Calculated properties

formula & symmetry & case & theory & remark & base-10 logarithm of the solid solubility of chlorine at 100 °C in atoms per matrix atom & base-10 logarithm of the solid solubility of chlorine at 400 °C in atoms per matrix atom & base-10 logarithm of the solid solubility of chlorine at 800 °C in atoms per matrix atom \\
\hline
orthorhombic zirconium disilicide & Cmcm & interstitial Cl, Cl on the Si site with the host atom pushed off it, p(Cl$_{2}$) = 1 bar, assuming no compound formation & PBEsol on rescaled r2SCAN geometries & not checked against measurements & -56.8 & -33.4 & -22.4 \\
hexagonal Ti$_{2}$AlC & P6$_{3}$/mmc & interstitial Cl, p(Cl$_{2}$) = 1 bar, compound formation neglected & RPBE on rescaled r2SCAN geometries & not checked against measurements & -21.5 & -14.3 & -10.8 \\